Calculated properties

- InBi (F-43m), Sn substituting for In, 1 in 16: r²SCAN lattice constant a 6.776 Å, mean distance from the doped site to its 4 nearest neighbours 2.961 Å, change in volume per atom 0.815 %
- LaCoSi (P4/nmm): optB86b-vdW density of states within about 0.2 eV of the Fermi level 0.522 states/eV per atom, spin polarisation near the Fermi level 35.52 %, largest spin moment on one atom 0.346 μB
- orthorhombic Al6TaTi (Cmmm, orthorhombic), neutral Ti antisite on the Ta site (Ti(Ta)), supercell of 32 atoms: LDA density of states within about 0.4 eV of the Fermi level 0.356 states/eV per atom
- cubic MgO (001) surface (Pm-3n, cubic), slab thickness = 9.4 Å: PBE calculated smallest direct gap 0.693 eV [measured: bulk MgO (Fm-3m): band gap = 7.8 eV (direct)]
- orthorhombic GeNi (100) surface, slab thickness = 10.6 Å: PBE (remark: doubtful: it includes the strain energy of another functional's geometry) surface energy 1.7 J/m²
- tetragonal Cl12Cs3Pt2Rb (P-4m2, tetragonal): PBE volume 32 Å³ per atom
- HfTiS2Se2 (Pm): LDA density of states within about 0.4 eV of the Fermi level 0.206 states/eV per atom
- hexagonal CMo2N2Nb (P-6m2, hexagonal): PBEsol density of states within about 0.4 eV of the Fermi level 0.269 states/eV per atom
- monoclinic ordered Mg0.25Cd0.75S (010) surface (P21/m, monoclinic), slab thickness = 3.8 Å: PBEsol+D3 (remark: doubtful: it includes the strain energy of another functional's geometry) surface energy 0.9 J/m²
- rhombohedral CHfNZr (R3m, rhombohedral), neutral vacancy on the Zr sublattice (V(Zr)), supercell of 28 atoms: LDA density of states within about 0.4 eV of the Fermi level 0.170 states/eV per atom
- RhCuAl2 (P4/mmm), (110) surface, 8.4 Å film: PET-OMat-S (machine-learned potential) surface energy 1.3 J/m²
- orthorhombic CdNaSb (Pnma, orthorhombic), neutral vacancy on the Na sublattice (V(Na)), supercell of 24 atoms: PBEsol calculated gap between filled and empty levels 0.000 eV